| Crystal | Space group | System | Functional | Remark | Result |
|---|---|---|---|---|---|
| TiAlSe | P4/nmm | - | optPBE-vdW | - | lowest zone-center optical phonon frequency (negative if imaginary) 108.0 cm-1 |
| InSbF6 | C2/m | +1.5% shear strain between [100] and [010] | hybrid DFT (HSE06) | doubtful: the cells may differ in a second way, such as a distortion that only some of them made, so their differences needn't come from the stated change | calculated min. direct gap 4.881 eV |
| Li4TiSnO6 | C2/m, monoclinic | - | WC | - | ΔEf -2.33 eV/atom |
| La2PtZnN | P4/mmm | - | MS-B86bl | - | atomic volume 20.7 A^3/atom |
| YHfPdCu | F-43m, cubic | - | hybrid DFT (HSE06) | - | atomic volume 19.5 A^3/atom |
| CsRbLi2Zn2S4 | C2, monoclinic | - | PET-OMat-S (machine-learned potential) | - | atomic volume 23.5 A^3/atom |
| SrIrZnGa | R3m, rhombohedral | - | DFT (r2SCAN) | - | atomic volume 22.5 A^3/atom |
| HfPtNiCu | Pmmm, orthorhombic | - | hybrid DFT (HSE06) | - | DOS near EF (about ±0.2 eV) 0.488 states/eV per atom; ⟨vF⟩ 4.388 10⁵ m/s |